* gaseous WH2Cl3⁻, triplet, anion of: trichlorodihydridotungsten: B2GP-PLYP-D3(BJ)//ωB97X-D3(BJ) (remark: the singlet is spin-contaminated, so the true gap is probably about twice this) electronic energy of the singlet relative to the triplet 0.30 eV
* gaseous MoS2, name: molybdenum disulfide: r2SCAN-D4//ωB97X-D3(BJ) (remark: the singlet is spin-contaminated, so the true gap is probably about twice this) electronic energy of the singlet relative to the triplet 0.24 eV